Simulation summary

Calculations on the (11-20) surface of LiCaGaF6 (P312) (10.2 Å film) with DFT (r2SCAN) yield a surface energy of 0.78 J/m2.
Calculations on the (110) surface of Ti2MnFe (Fm-3m) (8.3 Å film) with BEEF-vdW (remark: doubtful: it includes the strain energy of another functional's geometry) yield a surface energy of 2.61 J/m2.
Calculations on the (10-10) face of AlZn₂AgLa₄ (R-3m, #166) (4.6-Å-thick slab) with DFT (r2SCAN) yield a surface energy of 0.92 J/m2.
With DFT (r2SCAN), we obtain for the (10-10) face of hexagonal Laves phase Os₂Gd (4.6-Å-thick slab) a surface energy of 2.12 J/m2.
With rigid-ion Morse (force field), we obtain for the (100) surface of Mg3MnO4 (I4/mmm) (6.4 Å film) (remark: not the ground state) a surface energy of 1.05 J/m2.
Calculations on the (100) surface of Pd2AuAg2In2 (C2/m) (9.1 Å film) with HSE03 (remark: doubtful: it includes the strain energy of another functional's geometry) yield a surface energy of 0.95 J/m2.
Calculations on the (010) face of ZnAg₂F₅ (Cmcm, #63) (10.8-Å-thick slab) with HISS (remark: doubtful: it includes the strain energy of another functional's geometry) yield a surface energy of 0.18 J/m2.
Calculations on the (010) surface of Cd3ZnS2Se2 (Amm2) (10.5 Å film) with DFT (r2SCAN) (remark: doubtful: it includes the strain energy of another functional's geometry) yield a surface energy of 0.41 J/m2.
Calculations on the (100) face of CuScMg₂ (I4/mmm, #139) (4.5-Å-thick slab) with DFT (r2SCAN) yield a surface energy of 1.09 J/m2.
With hybrid DFT (HSE06), we obtain for the (100) face of perovskite VYO₃ (Pnma, #62) (5.6-Å-thick slab) a surface energy of 1.42 J/m2.
With r²SCAN+D3(BJ), we obtain for the (11-20) face of Ga₄MgSr (P-6m2, #187) (4.4-Å-thick slab) a surface energy of 0.90 J/m2.
Calculations on the (100) face of Au₂BaP₄ (Fddd, #70) (8.2-Å-thick slab) with PET-OMAD-S (machine-learned potential) yield a surface energy of 0.93 J/m2.
Calculations on the (110) surface of Mg2Y3In (P4/mmm) (10.6 Å film) with PET-OMAD-S (machine-learned potential) yield a surface energy of 0.93 J/m2.
With DFT (LDA), we obtain for the (11-20) surface of BaNi3 (R-3m) (4.1 Å film) (remark: doubtful: it includes the strain energy of another functional's geometry) a surface energy of 1.90 J/m2.
Calculations on the (11-20) face of FeTaB₄ (P6/mmm, #191) (9.3-Å-thick slab) with DFT (LDA) (remark: doubtful: it includes the strain energy of another functional's geometry) yield a surface energy of 3.20 J/m2.
With DFT (r2SCAN), we obtain for the (100) face of PdPt₃V₂ (Cmmm, #65) (7.7-Å-thick slab) (remark: doubtful: it includes the strain energy of another functional's geometry) a surface energy of 2.30 J/m2.
Calculations on the (11-20) face of C40 vanadium disilicide (P6₂22, #180) (9.8-Å-thick slab) with HISS (remark: doubtful: it includes the strain energy of another functional's geometry) yield a surface energy of 2.49 J/m2.
Calculations on the (100) face of FeZr₃ (Cmcm, #63) (6.5-Å-thick slab) with DFT-PBEsol yield a surface energy of 1.96 J/m2.
With r²SCAN+D3(BJ)-ATM, we obtain for the (10-10) face of ZnTi₂N MAX phase (12.9-Å-thick slab) (remark: doubtful: it includes the strain energy of another functional's geometry) a surface energy of 2.59 J/m2.
With hybrid DFT (HSE06), we obtain for the (100) surface of InAl4Sb5 (I-4m2) (4.4 Å film) a surface energy of 0.48 J/m2.
With HISS, we obtain for the (010) face of antimony selenide (Sb₂Se₃) (P2₁/m, #11) (4.0-Å-thick slab) (remark: doubtful: it includes the strain energy of another functional's geometry) a surface energy of 0.03 J/m2.
Calculations on the (10-10) face of ordered CaMg₁.₅Zn₀.₅ (P6₃/mmc, #194) (10.6-Å-thick slab) with DFT (LDA) (remark: doubtful: it includes the strain energy of another functional's geometry) yield a surface energy of 0.77 J/m2.
With hybrid DFT (HSE06), we obtain for the (100) surface of MgTl2SiTe4 (I-42m) (12.5 Å film) a surface energy of 0.13 J/m2.
Calculations on the (001) face of Rh₂Ir (I4₁/amd, #141) (5.7-Å-thick slab) with r²SCAN+SOC (remark: doubtful: it includes the strain energy of another functional's geometry) yield a surface energy of 2.92 J/m2.
Calculations on the (100) face of ZnNiRh₄ (C2/m, #12) (13.0-Å-thick slab) with MS-B86bl (remark: doubtful: it includes the strain energy of another functional's geometry) yield a surface energy of 1.85 J/m2.
Calculations on the (001) face of SnRu₅Sc₆ (Immm, #71) (20.3-Å-thick slab) with HSEsol (remark: doubtful: it includes the strain energy of another functional's geometry) yield a surface energy of 2.53 J/m2.
Calculations on the (100) face of SnPb₂S₃ (Pmmn, #59) (12.4-Å-thick slab) with DFT (r2SCAN) yield a surface energy of 0.22 J/m2.
Calculations on the (110) surface of Ti2WRu (P4/mmm) (4.3 Å film) with MACE-MPA-0 (machine-learned potential) yield a surface energy of 2.30 J/m2.
With DFT-PBEsol, we obtain for the (001) surface of Sc2InGa2N5 (C2/m) (9.9 Å film) a surface energy of 1.90 J/m2.
Calculations on the (010) face of BiSn₂Au₃ (P2₁/m, #11) (8.4-Å-thick slab) with DFT (r2SCAN) yield a surface energy of 0.54 J/m2.
With HISS, we obtain for the (001) face of GaAuBa (P2₁3, #198) (6.9-Å-thick slab) (remark: doubtful: it includes the strain energy of another functional's geometry) a surface energy of 0.74 J/m2.
With DFT-PBEsol, we obtain for the (001) surface of NbRhNi2 (Pmmn) (9.2 Å film) a surface energy of 2.83 J/m2.